Computed values

Cs$_{2}$NaAsBr$_{6}$ [Fm-3m, #225] / HSE06 / calculated direct band gap 3.44 eV / calculated electronic band gap E$_{g}$ with SOC included 3.15 eV
Ba₂CeF₈ [C2/m] / HSE06 / calculated direct band gap 4.05 eV / calculated electronic band gap E$_{g}$ with SOC included 3.95 eV
BaAg(SeO$_{3}$)$_{2}$ [C2/c, #15] / HSE06 / calculated direct band gap 2.28 eV
HgRb<sub>2</sub>SnTe<sub>4</sub> [I-42m, #121] / HSE06 / calculated direct band gap 1.58 eV / calculated electronic band gap E$_{g}$ with SOC included 0.99 eV / calculated smallest direct gap including spin–orbit coupling (SOC) 1.50 eV
TlBaO$_{2}$Br [Cmcm, #63] / HSE06 / calculated direct band gap 4.00 eV / calculated electronic band gap E$_{g}$ with SOC included 3.70 eV / calculated smallest direct gap including spin–orbit coupling (SOC) 4.01 eV
CaNpCl6 [C2/m] / HSE06 / calculated direct band gap 3.56 eV
Rb4PtSi2O7 [P-1] / HSE06 / calculated direct band gap 4.39 eV / calculated electronic band gap E$_{g}$ with SOC included 4.08 eV / calculated smallest direct gap including spin–orbit coupling (SOC) 4.18 eV
Pb$_{3}$(SeO$_{3}$)$_{2}$Cl$_{2}$ [C2/c, #15] / r2SCAN / calculated direct band gap 3.47 eV / calculated electronic band gap E$_{g}$ with SOC included 3.11 eV